First-principles data

chalcopyrite MgSnAs$_2$(110) surface, outermost layer MgSnAs$_2$, subsurface MgSnAs$_2$, from the bulk band edges by HSE06 => VBM depth below vacuum 5.48 eV
Sr$_3$CaRhO$_6$(02$\bar{2}$1) surface [R$\bar{3}$c], outermost layer O (out of SrCaO$_2$), subsurface Sr, from the bulk band edges by r²SCAN => VBM depth below vacuum 3.21 eV
Tl$_2$Au$_2$P$_2$Se$_6$(100) surface [C2/m], outermost layer Se, subsurface Tl, from the bulk band edges by r²SCAN+rVV10 => VBM depth below vacuum 5.17 eV
Sr$_2$FeSbO$_6$(100) surface [I4/m], outermost layer 2 O, subsurface Sr$_2$FeSbO$_2$, from the bulk band edges by r²SCAN+U => VBM depth below vacuum 6.57 eV
La$_3$Bi$_5$O$_{12}$(211) surface [I$\bar{4}$3m], outermost layer 2 La, subsurface Bi$_2$O$_4$, from the bulk band edges by r²SCAN => VBM depth below vacuum 5.43 eV
LiSr$_3$RuO$_6$(01$\bar{1}$2) surface [R$\bar{3}$c], outermost layer half a plane of LiSr, subsurface O, from the bulk band edges by r²SCAN => VBM depth below vacuum 3.09 eV
BiMnO(AsO$_4$) [P$\bar{1}$], (100) facet, outermost layer BiO, subsurface O, from the bulk band edges by r²SCAN+U => VBM depth below vacuum 5.02 eV
ZnFeF4 [Cmmm], (100) surface, ending in F over ZnFeF2, from the bulk band edges by r²SCAN+U => VBM depth below vacuum 6.50 eV
YSc$_5$N$_6$(111) surface [C2/m], outermost layer YScN$_2$, subsurface Sc$_2$N$_2$, from the bulk band edges by r²SCAN => VBM depth below vacuum 3.16 eV
Bi$_2$MnSe$_4$(101) surface [C2/m], outermost layer Se, subsurface Se and Se, from the bulk band edges by r²SCAN+rVV10 => VBM depth below vacuum 5.26 eV
Y$_2$OS$_2$(001) surface [P2$_1$/c], outermost layer S, subsurface S and O, from the bulk band edges by HSE06 => VBM depth below vacuum 6.78 eV
Cd$_3$BeSe$_4$(110) surface [P$\bar{4}$3m], outermost layer CdBeSe$_2$, subsurface Se, from the bulk band edges by r²SCAN+rVV10 => VBM depth below vacuum 6.15 eV